First-principles data

InP (indium(III) phosphide), Cd-on-In substitution next to a P antisite on the In site, charge +1, atom: Cd with 4 P at 2.52 to 2.67 Å, part of the defect by PBEsol ΔSCF on r2SCAN geometries (remark: such values missed their lab check, which had only other elements; one k-point can split like atoms by about 0.3 eV) => core-level Cd 3d binding-energy shift (relative to Cd on In's site at charge -1) 0.57 eV
isolated slab with 10 metal-atom layers built from bulk ferroelectric Pca21 Hf$_{0.5}$Zr$_{0.5}$O$_2$ in the (111) orientation, polar axis c, Hf and Zr in alternate planes, with 1 × (F⁻ added on the positive face and O replaced by F on the negative face) per 45 Å² cell by r2SCAN+rVV10 (remark: not checked against measurements) => polar displacement in the film's middle as a share of the bulk's (along the bulk's direction) 104 %, polar displacement of the cations relative to the anions in the film's middle (in-plane magnitude) 0.242 Å, polar displacement of the cations relative to the anions in the film's middle (toward the positive face) 0.177 Å
cubic TiN (titanium mononitride) (Fm-3m), (153) surface, unreconstructed, vicinal to Ti-ended (111), lowest-energy edge termination in PBEsol at midway chemical potentials, whose least coordinated atom is Ti with 3 neighbours, with 1 more N atom per period than the crystal and its terraces would have by r2SCAN+rVV10 on rescaled PBEsol geometries (remark: not checked against measurements; run without spin, though a magnetic state lies lower) => surface energy (chemical potentials midway between the pure elements' limits) 3.25 J/m2
isolated slab with 8 metal-atom layers built from bulk ferroelectric Pca21 ZrO$_2$ in the (101) orientation, polar axis c, with 1 × (O added as a peroxide) on each face per 37 Å² cell by PBEsol on r2SCAN+rVV10 geometries (remark: not checked against measurements; it may have no barrier to the lower form; only metastable) => vacuum level at the polarization's positive face minus that at its negative face -2.64 eV